| compound | symmetry | system | theory | remark | result |
|---|---|---|---|---|---|
| amorphous indium gallium oxide with an atomic In:Ga ratio of 1:5 | - | O atom (bonded to 3 Ga; 3.84 Å from the defect) at an O vacancy (charge +2; the missing O was bonded to 1 In and 2 Ga; nearest metals Ga at 2.4 Å, Ga at 2.6 Å, In at 2.6 Å, In at 3.0 Å and Ga at 3.1 Å) | DFT (r2SCAN) | such values missed their lab check; a learned potential made the glass; includes a lasting rearrangement of the glass | quadrupole coupling C_Q of ¹⁷O 4.05 MHz; field-gradient asymmetry η 0.85 |
| ScAl | Pm-3m | Ru atom occupying an Al lattice site, rich limits from the elemental reference phases or the onset of spontaneous vacancy formation, neglecting secondary compound phases | DFT (r2SCAN) | not checked against measurements | solution energy (Sc-rich, Ru from bulk Ru) -1.76 eV; solution energy (Al-rich, Ru from bulk Ru) -0.77 eV |
| TaN | P-6m2 | In on Ta's site, rich limits set by the pure elements or spontaneous vacancies, ignoring other compounds | DFT (r2SCAN) | not checked against measurements | solution energy (Ta-rich, In from bulk In) 5.32 eV; solution energy (N-rich, In from bulk In) 2.66 eV |
| gaseous ZrCl2(OMe)2 | - | name: dichlorodimethoxozirconium | binary-encounter-Bethe (BEB) theory on Hartree-Fock orbitals with an ωB97M-V threshold | not checked against measurements | electron-impact ionization rate coefficient (Maxwellian electrons, kT = 2 eV) 2.3e-16 m³/s |
| AlH(N(CH3)2)2 adsorbed on Al/Cu-terminated θ-CuAl2(101) | - | - | rev-vdW-DF2 | - | zero-point energy change on adsorption 0.06 eV; net Bader charge on the adsorbate -0.35 e; work function change on adsorption (one adsorbate per 1.41 nm²) -0.67 eV; highest harmonic wavenumber of the adsorbate 3027 cm-1 |
| CH2CC adsorbed on the ZrAl3(110) surface, D0₂₃ structure, Al-terminated | - | - | RPBE//rev-vdW-DF2 | the same calculation in rev-vdW-DF2 missed its lab check | formation energy (against CH4(g) and H2(g)) 4.77 eV |
| interstitial H defect in the near-interface region of an amorphous HfO2/monolayer WSe2 stack | - | 0.4 Å inside 1L WSe2 from interface #2, 1 O neighbours at charge +1, 1 Hf neighbours at charge -1 | r2SCAN+rVV10 | one site in one model; its depth differs with its charge; the same calculation in HSE06 missed its lab check | effective correlation energy U (charge 0) -2.57 eV |
| 4H-silicon carbide | - | defect pair of a F interstitial defect and an Al atom occupying a Si lattice site, 4H polytype, charge -1, spin 1/2, on the hexagonal site of Si, about C1 symmetry, nucleus: F with 1 Al at 1.77 Å and 1 Si at 1.83 Å, part of the defect, 2.21 Å from the atom with the most spin | hybrid DFT (HSE06) | this charge is never the stable one; in a test radical the isotropic part was over 25% off the all-electron value | principal ¹⁹F hyperfine value (smallest in size) 67.7 MHz; principal ¹⁹F hyperfine value (middle in size) 68.0 MHz; principal ¹⁹F hyperfine value (largest in size) 447 MHz; core-polarization part of the isotropic ¹⁹F hyperfine coupling -85.7 MHz |
| non-crystalline Ga2O3 | - | O atom (bonded to 3 Ga; 3.65 Å from the defect) at an O vacancy holding one H (charge -1; as H on metal; the missing O was bonded to 3 Ga; nearest metals Ga at 1.4 Å, Ga at 1.5 Å, Ga at 2.6 Å, Ga at 2.8 Å and Ga at 3.4 Å) | DFT (r2SCAN) | not checked against measurements; a learned potential made the glass; the structure isn't a minimum in HSE06; metals trap two of the electrons; without the cell's charged background, about 0.2 eV higher per unit of positive charge; with the core hole its sign may differ | initial-state O 1s binding-energy shift (relative to its element's mean in the defect-free film) 0.79 eV; initial-state O 1s binding-energy shift (relative to the same atom without the defect) 0.36 eV |
| wet chemical oxidation of the Si-Ge bond in SiGe (cluster model SiH2(GeH3)-GeH3) by HO2⁻ in water | - | 1 additional explicit water molecule(s), etchant 1 mol/L, stepwise oxidation | B3LYP-D4/C-PCM | this method missed its lab check; with so few waters the barrier may be far off; ωB97M-V's barriers for Ge and SiGe are far above those from measured etch rates | Gibbs energy rise at 25 °C (between the two points that set ωB97M-V's barrier) 40.2 kJ/mol |
| Ta2C (tantalum hemicarbide) | P-3m1 | potassium impurity atoms dissolved, rich limits from the elemental reference phases or the onset of spontaneous vacancy formation, neglecting secondary compound phases | DFT (r2SCAN) | this method missed its lab check | equilibrium activation energy of diffusion by Ta vacancies, from its most stable site (Ta-rich) 7.48 eV; equilibrium activation energy of diffusion by Ta vacancies, from its most stable site (C-rich) 6.38 eV |
| zinc-blende ZnS(110), with one H2S for each top Zn, a third of them split into SH and H | - | reaction S-H* + InMe3 → S-InMe2* + CH4 (first ligand exchange), 1.22 nm² cell | HSE06-D3(BJ)//r2SCAN+rVV10 | r2SCAN+rVV10 missed its lab check on barriers | activation barrier (from the adsorbed state) 0.29 eV; transition-state energy (relative to the separated reactants) -0.68 eV; reverse barrier (from the adsorbed products) 2.28 eV; overall barrier (largest rise from any state to a later one, desorption included) 0.29 eV |